Calculated properties

Q: What does r²SCAN give for BaAcScZrO6 [P1]?
A: The D$_{calc}$ is 6.90 g/cm3 and the cohesive energy (E$_{coh}$) is 6.92 eV/atom.

Task: estimate the r²SCAN result for Rb$_4$Hg$_3$Zn$_3$Ge$_2$Se$_{12}$ [No. 15].
Answer: D$_{calc}$ 5.18 g/cm3, energy above the convex hull of competing phases 12 meV per atom and cohesive energy (E$_{coh}$) 2.74 eV/atom

Q: What does r²SCAN give for CuZn$_3$C$_2$ [No. 156]?
A: The D$_{calc}$ is 6.00 g/cm3, the energy above the convex hull of competing phases is 114 meV per atom, the cohesive energy (E$_{coh}$) is 3.87 eV/atom and the DOS(E$_F$) is 0.20 per eV per atom.

Q: What does r²SCAN give for PbMgS$_2$ [No. 166]?
A: The D$_{calc}$ is 5.58 g/cm3, the energy above the convex hull of competing phases is 68 meV per atom and the cohesive energy (E$_{coh}$) is 3.70 eV/atom.

Q: What does r²SCAN give for HgZn3O4 [Pmn21]?
A: The D$_{calc}$ is 7.33 g/cm3, the energy above the convex hull of competing phases is 54 meV per atom and the cohesive energy (E$_{coh}$) is 3.30 eV/atom.

Task: estimate the r²SCAN result for RaAu [No. 63].
Answer: D$_{calc}$ 9.65 g/cm3, energy above the convex hull of competing phases -23 meV per atom, cohesive energy (E$_{coh}$) 3.15 eV/atom and DOS(E$_F$) 0.62 per eV per atom

Task: estimate the r²SCAN+rVV10 result for MgZn$_2$In$_9$As$_3$Se$_{12}$ [No. 1].
Answer: D$_{calc}$ 4.93 g/cm3 and cohesive energy (E$_{coh}$) 3.29 eV/atom

Task: estimate the r²SCAN+rVV10 result for K$_2$Ba$_4$Zn$_5$Sn$_{29}$ [No. 146].
Answer: D$_{calc}$ 5.66 g/cm3 and cohesive energy (E$_{coh}$) 3.28 eV/atom

Task: estimate the r²SCAN result for Ga$_2$Sn [No. 141].
Answer: D$_{calc}$ 6.64 g/cm3, energy above the convex hull of competing phases 166 meV per atom, cohesive energy (E$_{coh}$) 2.81 eV/atom and DOS(E$_F$) 0.55 per eV per atom

Q: What does r²SCAN give for PtSnO$_4$ [No. 12]?
A: The D$_{calc}$ is 7.42 g/cm3, the energy above the convex hull of competing phases is 86 meV per atom and the cohesive energy (E$_{coh}$) is 4.54 eV/atom.

Q: What does r²SCAN give for Ir$_2$Si$_3$ [No. 194]?
A: The D$_{calc}$ is 10.24 g/cm3, the energy above the convex hull of competing phases is 111 meV per atom, the cohesive energy (E$_{coh}$) is 6.22 eV/atom and the DOS(E$_F$) is 0.29 per eV per atom.

Q: What does r²SCAN+rVV10 give for Be3SiAs2Te2 [I-42d]?
A: The D$_{calc}$ is 4.67 g/cm3, the energy above the convex hull of competing phases is 20 meV per atom and the cohesive energy (E$_{coh}$) is 3.81 eV/atom.

Task: estimate the r²SCAN result for Rb$_3$KBa$_4$Ti$_4$Nb$_4$O$_{24}$ [No. 160].
Answer: D$_{calc}$ 5.60 g/cm3, energy above the convex hull of competing phases 22 meV per atom and cohesive energy (E$_{coh}$) 6.15 eV/atom

Q: What does r²SCAN give for W$_{15}$O$_{37}$N$_3$ [No. 12]?
A: The D$_{calc}$ is 7.64 g/cm3, the energy above the convex hull of competing phases is 46 meV per atom, the cohesive energy (E$_{coh}$) is 6.45 eV/atom and the DOS(E$_F$) is 0.19 per eV per atom.

Task: estimate the r²SCAN result for Ta3Nb2C4N [C2/m].
Answer: D$_{calc}$ 11.83 g/cm3, energy above the convex hull of competing phases 41 meV per atom, cohesive energy (E$_{coh}$) 7.98 eV/atom and DOS(E$_F$) 0.30 per eV per atom

Q: What does r²SCAN give for Mg4NiGa12 [Im-3m]?
A: The D$_{calc}$ is 5.63 g/cm3, the energy above the convex hull of competing phases is 90 meV per atom, the cohesive energy (E$_{coh}$) is 2.77 eV/atom and the DOS(E$_F$) is 0.29 per eV per atom.